With r2SCAN ΔSCF on r2SCAN+rVV10 geometries, we obtain for a C atom (in C4H10N; bonded to 3 H and C; C-C 1.51 Å) of reacted Hf(NEt2)4 (split into C12H30HfN3 (on O) and C4H10N (on Mo)) on Mo(110)-(2×1)-O (θ = 1/2, 3-fold hollow sites) (adsorption density 0.55 nm⁻²) (remark: its lab check passed, but had no case like this; other products may be lower) a core-level C 1s binding energy (from the Fermi level, calibrated to one measured line) of 284.48 eV.
Calculations on V_Si + 3 H near the Si4O5N2/Si(001) interface (d_int = 1.0 Å (in Si, from interface #1)) with HISS (remark: one site in one model; not checked against measurements) yield a binding energy (positive if bound) relative to 3 free H atoms (charge +1 before and after) of 9.06 eV, a binding energy (positive if bound) relative to 3 free H atoms (charge 0 before and after) of 9.03 eV, a binding energy (positive if bound) relative to 3 free H atoms (Fermi level at the VBM of Si) of 9.06 eV, a binding energy (positive if bound) relative to 3 free H atoms (Fermi level at mid-gap of Si) of 9.06 eV and a binding energy (positive if bound) relative to 3 free H atoms (Fermi level at the CBM of Si) of 9.11 eV.